crystal & system & theory & remark & saddle-point energy measured from the neutral passivated site and a gas-phase H₂S molecule at infinite separation [eV] & energy of the final configuration relative to an isolated uncharged passivated centre and one H₂S molecule in vacuum [eV] \\
\hline
interface between SiO₂ and Si(001) & Si dangling bond (backed by three Si, a model of the Pb1 centre) near the interface, 0.6 Å into the Si from interface 2, total charge 0, reaction: Si-H + H2S → Si-SH + H2 & RPBE & one path at one site in one model; not checked against measurements & 3.20 & 1.45 \\